DFT results

We ran rev-vdW-DF2 on the band of the O-H stretch of weakly hydrogen-bonded OH bonded to Si (one mode per cell) at the reacting site after the step O-H* + O-Si(nPr)Cl2* → (O)2Si(nPr)Cl* + HCl (earlier: Si(nPr)Cl3 binds at O-H and loses Cl as HCl) on amorphous SiO2 slab bearing 4.1 OH per square nanometer of surface (simulation cell of 1.5 nm²) (remark: not checked against measurements; one small patch, and a learned potential made the glass; the product may have lower forms) and found that its infrared intensity per cell for polarization perpendicular to the surface is 71 km/mol. We ran DFT-PBEsol on the band of the symmetric C-H stretch of CH3 bonded to Si (3 modes per cell) at the reacting site before the step O-SiMe3* + Al2Me6 → O-Al2Me5* + SiMe4 (earlier: SiMe3(NMe2) binds at O-H and loses NMe2 as HNMe2) on α-Al2O3(0001) (hydroxylated, bridging OH: 15.3 nm⁻²) (simulation cell of 1.4 nm²) (remark: not checked against measurements; rough, from few k-points) and found that its per-cell infrared absorption intensity summed over x and y in the surface plane is 25 km/mol. We ran r2SCAN+rVV10 on the band of the symmetric C-H stretch of CH3 bonded to three Mo (one mode per cell) at the reacting site before the step Me* + H* → CH4 (earlier: CH4 dissociates at a bond to H) on adsorbate-free Mo(110) (simulation cell of 1.1 nm²) (remark: not checked against measurements) and found that its infrared intensity per cell for polarization perpendicular to the surface is 0.1 km/mol. We ran DFT-PBEsol on the band of the antisymmetric Hf-O stretch of O bonded to two Hf (one mode per cell) at the reacting site before the step O-HfCl3* + H2O → O-HfCl2(OH)* + HCl (earlier: HfCl4 binds at O-H and loses Cl as HCl) on amorphous HfO2 slab bearing 6.7 OH per square nanometer of surface (simulation cell of 1.2 nm²) (remark: not checked against measurements; one small patch, and a learned potential made the glass; rough, from few k-points) and found that its per-cell infrared absorption intensity summed over x and y in the surface plane is 920 km/mol.